DFT results

| compound | system | method | remark | C1̄3 isotropic hyperfine constant (A_iso) on the maximum-spin atom, charge state -2 [MHz] |
|---|---|---|---|---|
| missing Si atom near the interface of SiO₂ on the polar faces of 4H-SiC | 3.8 Å into the 4H-SiC from interface 2, the C face, (000-1), of 4H-SiC against SiO2, at a site bonded to 4 C | HSE06 hybrid DFT | one site in one model; this method missed its lab check | 67.8 |